{"formula": "Ge₂MgSb₇Te₁₄", "sg": "Pm", "case": "close dopant pair", "xc": "PET-MAD-S 1.6 (machine-learned potential)", "remark": "doubtful: it includes the strain energy of another functional's geometry", "energy of the pair relative to the two isolated defects [eV]": 0.197}
{"formula": "Cs₂AuBr₇ (100)", "sg": "I4/mmm", "case": "8.0 Å thick film", "xc": "r²SCAN", "VBM depth below vacuum [eV]": 6.66}
{"formula": "SrMo6PS7", "sg": "P1", "case": "close pair", "xc": "HSE06", "remark": "doubtful: the cells may differ in a second way, such as a distortion that only some of them made, so their differences needn't come from the stated change", "electronic DOS in a window of about ±0.4 eV centered on the Fermi energy [states/eV per atom]": 0.187}
{"formula": "LaCu₃Ga₄", "sg": "P4/mmm", "case": "neutral H interstitial (Hᵢ), cell size N_atoms = 32", "xc": "HSE06", "electronic DOS in a window of about ±0.4 eV centered on the Fermi energy [states/eV per atom]": 0.355}
{"formula": "ordered In₀.₁₂₅Al₀.₈₇₅N", "sg": "Pm", "case": "P atom occupying a N lattice site (P_N) (site 2 of 8), 1 out of 16", "xc": "r²SCAN", "cell parameter a [angstrom]": 5.537, "lattice parameter b [angstrom]": 3.199, "unit cell dimension c [angstrom]": 10.38, "avg. dopant–NN distance (4 neighbors) [angstrom]": 2.224, "ΔV/V (per-atom volumes) [%]": 4.501}
{"formula": "ordered ZrRhSb₀.₅As₀.₅", "sg": "P-4m2", "xc": "r²SCAN", "VRH shear modulus G [GPa]": 66.29, "aggregate Young's modulus Y (VRH) [GPa]": 173.8, "E_mix (ref. ZrRhSb and ZrRhAs, both F-43m) [meV atom⁻¹]": 23.02, "Poisson's ratio (Hill)": 0.311, "polycrystalline longitudinal sound velocity [km/s]": 5.433, "S-wave velocity of the polycrystalline material [km/s]": 2.846}
{"formula": "CaTl2Br4", "sg": "C2/m", "case": "(100) surface, 12.2 Å film", "xc": "PBEsol", "VBM depth below vacuum [eV]": 6.15}
{"formula": "SrPdAs", "sg": "P63/mmc", "case": "Co substituting for Pd, 1 in 8", "xc": "MGGAC", "spin polarization around the Fermi energy [%]": -14.98, "total spin moment per cell [μB]": 2.686, "largest on-site spin moment [μB]": 2.131}
{"formula": "ZrPd14Au", "sg": "P4/mmm", "case": "neutral O interstitial, 32-atom cell, from the pure elements", "xc": "HSE06", "remark": "doubtful: it includes the strain energy of another functional's geometry", "E_form [eV]": 0.49}
{"formula": "Mg₃Y₃Rh₂Zn", "sg": "P31m", "case": "neutral O interstitial (Oᵢ), cell size N_atoms = 27", "xc": "HSE06", "electronic DOS in a window of about ±0.4 eV centered on the Fermi energy [states/eV per atom]": 0.504}
{"formula": "VPt12Pd3", "sg": "P4/mmm", "case": "Fe substituting for Pt (site 2 of 5), 4.17% Fe", "xc": "PBEsol", "spin polarization around the Fermi energy [%]": -2.77, "total spin moment per cell [μB]": 5.721, "largest on-site spin moment [μB]": 3.324}
{"formula": "LiAgAl₂Se₄", "sg": "I-4", "case": "neutral Se monovacancy (V_Se), 32-atom supercell, elemental reference states", "xc": "MS0", "remark": "doubtful: it includes the strain energy of another functional's geometry", "E_form [eV]": 3.29}
{"formula": "CdHg4Se4Te", "sg": "I-4m2", "case": "(100) surface, 6.6 Å film", "xc": "PBEsol", "VBM depth below vacuum [eV]": 5.02}
{"formula": "HfTiNbSn", "sg": "P4mm", "xc": "HSE06", "theoretical E_gap [eV]": 0.00}
{"formula": "La₂Rh₃ZnSi₄", "sg": "P-4m2", "case": "neutral Zn monovacancy (V_Zn), 40-atom supercell, elemental reference states", "xc": "r2SCAN+SOC", "remark": "doubtful: it includes the strain energy of another functional's geometry", "E_form [eV]": 1.28}
{"formula": "TiNi₂ZnAl₄", "sg": "I4/mmm", "case": "Zr atom occupying a Ti lattice site (Zr_Ti), 1 out of 4", "xc": "optB88-vdW", "electronic DOS in a window of about ±0.4 eV centered on the Fermi energy [states/eV per atom]": 0.422}
{"formula": "AuIn", "sg": "P63/mmc", "case": "(10-10) surface, 14.9 Å film", "xc": "optB86b-vdW", "E_vac − EF [eV]": 4.10}
{"formula": "Ba₂SnBiO₆", "sg": "Fm-3m", "case": "neutral Sn antisite on the Bi site (Sn_Bi), 40-atom supercell, elemental reference states", "xc": "AM05", "remark": "doubtful: it includes the strain energy of another functional's geometry", "E_form [eV]": -2.09}
{"formula": "Rb2PtH6", "sg": "Fm-3m", "xc": "sX-LDA", "theoretical min. direct gap [eV]": 4.261}
{"formula": "ordered Sn₁.₅Si₀.₅Se₃O", "sg": "C222", "xc": "PBEsol", "electronic DOS in a window of about ±0.4 eV centered on the Fermi energy [states/eV per atom]": 0.387}
{"formula": "Ga₄N₃P (11-20)", "sg": "R3m", "case": "8.3 Å thick film", "xc": "r²SCAN", "mean nearest-neighbour distance [angstrom]": 1.960, "slab thickness between the outermost nuclei [angstrom]": 8.157, "shortest interatomic distance d_min [angstrom]": 1.844}
{"formula": "Mg₄SnSb (101)", "sg": "P4/mmm", "case": "15.7 Å thick film", "xc": "r²SCAN", "surface energy per unit area [J/m²]": 0.49}
{"formula": "RhCu₅", "sg": "R32", "xc": "PBEsol", "heat of formation [eV/atom]": 0.04}
{"formula": "FePt₄ (10-11)", "sg": "R-3m", "case": "9.4 Å thick film", "xc": "PBEsol", "total magnetic moment per atom [μ_B/atom]": 0.68}